Mn3SnCl8 (manganese tin chloride) (R-3m) | r2SCAN+U+rVV10 | mean Bader basin volume (Mn) 11.7 Å³ | mean Bader basin volume (Sn) 21.1 Å³ | mean Bader basin volume (Cl) 29.6 Å³
intermetallic Pd3Au (Pmmn) | DFT-r2SCAN | mean Bader basin volume (Pd) 15.1 Å³ | mean Bader basin volume (Au) 17.3 Å³